DFT results

Within r2SCAN meta-GGA, YInSn intermetallic in Cmcm is found to have an elastic stiffness constant C11 of 109 GPa, an elastic stiffness constant C12 of 31.2 GPa, an elastic stiffness constant C13 of 63.7 GPa, an elastic stiffness constant C22 of 91.9 GPa, an elastic stiffness constant C23 of 27.5 GPa and an elastic stiffness constant C33 of 112 GPa.
Within r2SCAN meta-GGA, Sc3Ru2Ag intermetallic in P4/mmm is found to have an imaginary part of the dielectric constant due to interband transitions at 0.5 eV of 92, an imaginary part of the dielectric constant due to interband transitions at 0.75 eV of 39, an imaginary part of the dielectric constant due to interband transitions at 1 eV of 21, an imaginary part of the dielectric constant due to interband transitions at 1.25 eV of 21, an imaginary part of the dielectric constant due to interband transitions at 1.5 eV of 16 and an imaginary part of the dielectric constant due to interband transitions at 2 eV of 12.
Within r2SCAN meta-GGA, Sc3Ag2In in P4/mmm is found to have a formation energy of -0.36 eV/atom.
HfCrAl4 intermetallic in Pmma was studied in r2SCAN meta-GGA, where its elastic stiffness constant C44 equals 46.4 GPa, its elastic stiffness constant C55 equals 57.6 GPa and its elastic stiffness constant C66 equals 73.4 GPa.
Sr3Ag4Ga4 intermetallic in Immm was studied in r2SCAN meta-GGA, where its ⟨V_Bader⟩(Sr) equals 20.4 Å³, its ⟨V_Bader⟩(Ag) equals 26.8 Å³ and its ⟨V_Bader⟩(Ga) equals 24.7 Å³.
Within r2SCAN meta-GGA, Ba2Pd6GeSb in C2/m is found to have a 5d-projected local density of states at the Fermi level per eV per barium atom of 0.23, a 4d-projected local density of states at the Fermi level per eV per palladium atom of 0.27, a 4s-projected local density of states at the Fermi level per eV per germanium atom of 0.018, a 4p-projected local density of states at the Fermi level per eV per germanium atom of 0.74, a 5s-projected local density of states at the Fermi level per eV per antimony atom of 0.040 and a 5p-projected local density of states at the Fermi level per eV per antimony atom of 0.62.
La3Ir2Cu4 intermetallic in C2/m was studied in r2SCAN meta-GGA, where its bare Drude plasma energy equals 2.81 eV, its lowest of the three principal unscreened plasma energies equals 2.08 eV, its lowest plasmon frequency equals 11.46 eV, its fraction of incident sunlight absorbed by an opaque specimen equals 44 %, its visible light transmittance of a 10 nm film equals 20 % and its width of the photon-energy range with hyperbolic dispersion equals 0.00 eV.
Within r2SCAN meta-GGA, K9Eu3Si12O32F2 in P-1 is found to have an energy separation to the next valence band of the same spin of 0.01 eV and a ΔE to VB top of opposite spin of 0.01 eV.
the potassium calcium manganese iodide K2CaMnI6 in R-3 was studied in r2SCAN+U+rVV10, where its absolute local spin moment on Mn including SOC equals 4.63 μB.
the potassium nickel telluride K2Ni3Te4 in Fmmm was studied in r2SCAN+rVV10, where its ⟨V_Bader⟩(K) equals 22.4 Å³, its ⟨V_Bader⟩(Ni) equals 16.9 Å³ and its ⟨V_Bader⟩(Te) equals 36.7 Å³.
Within r2SCAN+U, Na7Co2O6 in Cc is found to have a theoretical minimum vertical gap between the valence and conduction bands of 1.31 eV.
Mg5Rh2AgIn2 in P4/mbm was studied in r2SCAN meta-GGA, where its imaginary part of the dielectric constant due to interband transitions at 3 eV equals 11 and its imaginary part of the dielectric constant due to interband transitions at 5 eV equals 3.8.